First-principles data

[rev-vdW-DF2] Nb(CH3)3Cl2 adspecies on the Si termination of NbSi2(10-12): maximum Nb-C bond length within the adsorbate = 2.67 Å, r(Nb–H) within the adsorbate = 2.27 Å, r(C–H) within the adsorbate = 1.15 Å, maximum Nb-Cl bond length within the adsorbate = 2.60 Å